Simulation summary

r²SCAN run on Bi4Pr3Pt3 in I-43d finished: formation energy = -0.96 eV/atom
r²SCAN run on AgNa2S4Sb in I-42m finished: computed band gap = 1.59 eV
r²SCAN run on LaBiSb4 in P21/m finished: net magnetic moment μ = 0.00 μB per atom
r²SCAN run on Nb2Co2GaSb in R3m finished: formation energy = -0.41 eV/atom
GGA-PBE run on cubic thallium iodide finished: net magnetic moment μ = 0.00 μB per atom
r2SCAN+U+rVV10 run on cesium hexachloromolybdate(IV) in I4/mmm finished: theoretical density = 3.59 g/cc, E_compound − E_competing phases = -62 meV atom⁻¹
r²SCAN run on Ba2IrO4 in I4/mmm (remark: the magnetic order is undecided) finished: net magnetic moment μ = 0.12 μB per atom
r²SCAN run on Li2CoH7 in Imm2, no spin finished: average volume per atom = 7.0 Å3/atom